BaMgSe2 [Cmc2_1] by r²SCAN+rVV10 → lowest Γ-point optical vibrational wavenumber 39 cm^-1, ω_max(Γ) with LO–TO splitting 352 cm^-1, average frequency of the IR-active modes 107 cm^-1
PtGe2O6 [P-31m], temperature: 300, grain: 20 by Boltzmann equation in PET-MAD (on a structure that the potential relaxed and DFT didn't) → mean LTC at 300 K (phonon Boltzmann equation, machine-learned force field) 44.40 W/(m·K), BTE-calculated κ_latt in the direction of easiest heat flow at 300 K (ML interatomic potential) 47.00 W/(m·K), lowest directional lattice thermal conductivity at 300 K from the Boltzmann transport equation with a machine-learning interatomic potential 43.1 W/(m·K), κ_L,max/κ_L,min at 300 K (MLIP, BTE) 1.09, orientation-averaged phonon thermal conductivity at 300 K excluding phonon-isotope scattering (BTE with MLIP force constants) 46.00 W/(m·K), average phonon broadening relative to mode frequency at 300 K from the BTE with a machine-learning force field 0.7 %